{"formula": "Ta₃Nb₂Al intermetallic", "sg": "#65", "xc": "r2SCAN", "reflectance at a wavelength of 450 nm [%]": 54, "reflectance at a wavelength of 550 nm [%]": 60, "reflectance at a wavelength of 633 nm [%]": 61, "reflectance at a wavelength of 650 nm [%]": 60}
{"formula": "V3CrB4", "sg": "Pmm2", "xc": "r2SCAN", "reflectance at a wavelength of 450 nm [%]": 47, "reflectance at a wavelength of 550 nm [%]": 50, "reflectance at a wavelength of 633 nm [%]": 57, "reflectance at a wavelength of 650 nm [%]": 58}
{"formula": "ScZrPd2", "sg": "P4/mmm", "xc": "r2SCAN", "reflectance at a wavelength of 450 nm [%]": 28, "reflectance at a wavelength of 550 nm [%]": 51, "reflectance at a wavelength of 633 nm [%]": 68, "reflectance at a wavelength of 650 nm [%]": 69}
{"formula": "Heusler AlCuAu₂", "xc": "r2SCAN", "reflectance at a wavelength of 450 nm [%]": 55, "reflectance at a wavelength of 550 nm [%]": 52, "reflectance at a wavelength of 633 nm [%]": 74, "reflectance at a wavelength of 650 nm [%]": 78}
{"formula": "Pt₅As (platinum arsenide)", "sg": "#12", "xc": "r2SCAN", "reflectance at a wavelength of 450 nm [%]": 55, "reflectance at a wavelength of 550 nm [%]": 60, "reflectance at a wavelength of 633 nm [%]": 63, "reflectance at a wavelength of 650 nm [%]": 63}
{"formula": "LiSrGe2", "sg": "Pnma", "xc": "r2SCAN", "reflectance at a wavelength of 450 nm [%]": 37, "reflectance at a wavelength of 550 nm [%]": 33, "reflectance at a wavelength of 633 nm [%]": 36, "reflectance at a wavelength of 650 nm [%]": 36}
{"formula": "LaYRu intermetallic", "sg": "#14", "xc": "r2SCAN", "reflectance at a wavelength of 450 nm [%]": 50, "reflectance at a wavelength of 550 nm [%]": 49, "reflectance at a wavelength of 633 nm [%]": 50, "reflectance at a wavelength of 650 nm [%]": 50}
{"formula": "LaCu₉Al₄ intermetallic", "sg": "#140", "xc": "r2SCAN", "reflectance at a wavelength of 450 nm [%]": 58, "reflectance at a wavelength of 550 nm [%]": 57, "reflectance at a wavelength of 633 nm [%]": 60, "reflectance at a wavelength of 650 nm [%]": 60}
{"formula": "PtAl intermetallic", "sg": "#12", "xc": "r2SCAN", "reflectance at a wavelength of 450 nm [%]": 48, "reflectance at a wavelength of 550 nm [%]": 50, "reflectance at a wavelength of 633 nm [%]": 48, "reflectance at a wavelength of 650 nm [%]": 48}
{"formula": "Zr₄SiC₂P", "sg": "#187", "xc": "r2SCAN", "reflectance at a wavelength of 450 nm [%]": 43, "reflectance at a wavelength of 550 nm [%]": 48, "reflectance at a wavelength of 633 nm [%]": 57, "reflectance at a wavelength of 650 nm [%]": 59}
{"formula": "inverse perovskite Ba3PbO", "sg": "Pm-3m", "xc": "r²SCAN+rVV10", "reflectance at a wavelength of 450 nm [%]": 34, "reflectance at a wavelength of 550 nm [%]": 41, "reflectance at a wavelength of 633 nm [%]": 41, "reflectance at a wavelength of 650 nm [%]": 40}
{"formula": "Ca2NiPtP2", "sg": "Pmc21", "xc": "r2SCAN", "reflectance at a wavelength of 450 nm [%]": 41, "reflectance at a wavelength of 550 nm [%]": 48, "reflectance at a wavelength of 633 nm [%]": 47, "reflectance at a wavelength of 650 nm [%]": 47}
{"formula": "TaIr₅Al₄ intermetallic", "sg": "#123", "xc": "r2SCAN", "reflectance at a wavelength of 450 nm [%]": 41, "reflectance at a wavelength of 550 nm [%]": 45, "reflectance at a wavelength of 633 nm [%]": 52, "reflectance at a wavelength of 650 nm [%]": 52}
{"formula": "CoNi4Cu", "sg": "P4/mmm", "xc": "r2SCAN", "reflectance at a wavelength of 450 nm [%]": 64, "reflectance at a wavelength of 550 nm [%]": 66, "reflectance at a wavelength of 633 nm [%]": 67, "reflectance at a wavelength of 650 nm [%]": 68}
{"formula": "SrCa₂AlO (strontium calcium aluminum oxide)", "sg": "#123", "xc": "r2SCAN", "reflectance at a wavelength of 450 nm [%]": 38, "reflectance at a wavelength of 550 nm [%]": 37, "reflectance at a wavelength of 633 nm [%]": 33, "reflectance at a wavelength of 650 nm [%]": 32}
{"formula": "NiI₂F₂", "sg": "#65", "xc": "r²SCAN+U+rVV10", "reflectance at a wavelength of 450 nm [%]": 46, "reflectance at a wavelength of 550 nm [%]": 42, "reflectance at a wavelength of 633 nm [%]": 37, "reflectance at a wavelength of 650 nm [%]": 37}
{"formula": "CaPt₃P (calcium platinum phosphide)", "sg": "#129", "xc": "r2SCAN", "reflectance at a wavelength of 450 nm [%]": 55, "reflectance at a wavelength of 550 nm [%]": 55, "reflectance at a wavelength of 633 nm [%]": 58, "reflectance at a wavelength of 650 nm [%]": 58}
{"formula": "Sc₃AgN (scandium silver nitride)", "sg": "#74", "xc": "r2SCAN", "reflectance at a wavelength of 450 nm [%]": 37, "reflectance at a wavelength of 550 nm [%]": 40, "reflectance at a wavelength of 633 nm [%]": 40, "reflectance at a wavelength of 650 nm [%]": 39}
{"formula": "La₂RhAg intermetallic", "sg": "#11", "xc": "r2SCAN", "reflectance at a wavelength of 450 nm [%]": 53, "reflectance at a wavelength of 550 nm [%]": 52, "reflectance at a wavelength of 633 nm [%]": 52, "reflectance at a wavelength of 650 nm [%]": 51}
{"formula": "Au₆ZnGa₂ intermetallic", "sg": "#12", "xc": "r2SCAN", "reflectance at a wavelength of 450 nm [%]": 69, "reflectance at a wavelength of 550 nm [%]": 77, "reflectance at a wavelength of 633 nm [%]": 80, "reflectance at a wavelength of 650 nm [%]": 80}
{"formula": "SrAu5Sb2", "sg": "Immm", "xc": "r2SCAN", "reflectance at a wavelength of 450 nm [%]": 49, "reflectance at a wavelength of 550 nm [%]": 55, "reflectance at a wavelength of 633 nm [%]": 58, "reflectance at a wavelength of 650 nm [%]": 58}
{"formula": "K₂Mo₃As₃ (potassium molybdenum arsenide)", "sg": "#187", "xc": "r²SCAN+rVV10", "reflectance at a wavelength of 450 nm [%]": 43, "reflectance at a wavelength of 550 nm [%]": 45, "reflectance at a wavelength of 633 nm [%]": 39, "reflectance at a wavelength of 650 nm [%]": 38}
{"formula": "Mg3AuAl3Ge2", "sg": "P-62m", "xc": "r2SCAN", "reflectance at a wavelength of 450 nm [%]": 60, "reflectance at a wavelength of 550 nm [%]": 58, "reflectance at a wavelength of 633 nm [%]": 61, "reflectance at a wavelength of 650 nm [%]": 61}
{"formula": "Pt₂ZnAl intermetallic", "sg": "#139", "xc": "r2SCAN", "reflectance at a wavelength of 450 nm [%]": 43, "reflectance at a wavelength of 550 nm [%]": 49, "reflectance at a wavelength of 633 nm [%]": 58, "reflectance at a wavelength of 650 nm [%]": 59}
{"formula": "Ca₂C₂At", "sg": "#15", "xc": "r2SCAN", "reflectance at a wavelength of 450 nm [%]": 13, "reflectance at a wavelength of 550 nm [%]": 14, "reflectance at a wavelength of 633 nm [%]": 11, "reflectance at a wavelength of 650 nm [%]": 11}
{"formula": "La₂Pt₃Al₄Si₂ (lanthanum platinum aluminum silicide)", "sg": "#65", "xc": "r2SCAN", "reflectance at a wavelength of 450 nm [%]": 42, "reflectance at a wavelength of 550 nm [%]": 49, "reflectance at a wavelength of 633 nm [%]": 55, "reflectance at a wavelength of 650 nm [%]": 55}
{"formula": "MgGe₂ (magnesium germanide)", "sg": "#166", "xc": "r2SCAN", "reflectance at a wavelength of 450 nm [%]": 50, "reflectance at a wavelength of 550 nm [%]": 47, "reflectance at a wavelength of 633 nm [%]": 43, "reflectance at a wavelength of 650 nm [%]": 43}
{"formula": "MgCu₂Au₈ intermetallic", "sg": "#12", "xc": "r2SCAN", "reflectance at a wavelength of 450 nm [%]": 50, "reflectance at a wavelength of 550 nm [%]": 64, "reflectance at a wavelength of 633 nm [%]": 77, "reflectance at a wavelength of 650 nm [%]": 80}
{"formula": "Ba3Ga4Sn4", "sg": "Immm", "xc": "r2SCAN", "reflectance at a wavelength of 450 nm [%]": 52, "reflectance at a wavelength of 550 nm [%]": 52, "reflectance at a wavelength of 633 nm [%]": 49, "reflectance at a wavelength of 650 nm [%]": 48}
{"formula": "ZrNiB4", "sg": "Pbam", "xc": "r2SCAN", "reflectance at a wavelength of 450 nm [%]": 39, "reflectance at a wavelength of 550 nm [%]": 44, "reflectance at a wavelength of 633 nm [%]": 47, "reflectance at a wavelength of 650 nm [%]": 47}
{"formula": "LaIrSn₂ intermetallic", "sg": "#63", "xc": "r2SCAN", "reflectance at a wavelength of 450 nm [%]": 45, "reflectance at a wavelength of 550 nm [%]": 47, "reflectance at a wavelength of 633 nm [%]": 51, "reflectance at a wavelength of 650 nm [%]": 51}
{"formula": "BiU₃O₄ (bismuth uranium oxide)", "sg": "#123", "xc": "r²SCAN+U", "reflectance at a wavelength of 450 nm [%]": 24, "reflectance at a wavelength of 550 nm [%]": 24, "reflectance at a wavelength of 633 nm [%]": 26, "reflectance at a wavelength of 650 nm [%]": 27}